According to r2SCAN, amorphous Sn26.5In5.7Zn3.2O64.7 (remark: a learned potential made the glass) has a dielectric constant κ (static) of 14.5.

At the r2SCAN level, amorphous Y31.5Hf5.5Sr2.4O60.6 (remark: a learned potential made the glass) shows a dielectric constant κ (static) of 18.3.

At the r2SCAN level, amorphous GeSbTeSe (atomic ratio Ge:Sb:Te:Se = 37:5:28:30) (remark: a learned potential made the glass) shows a dielectric constant κ (static) of 20.2.

At the r2SCAN level, amorphous Ge31As26P12Se31 (remark: a learned potential made the glass) shows a dielectric constant κ (static) of 15.9.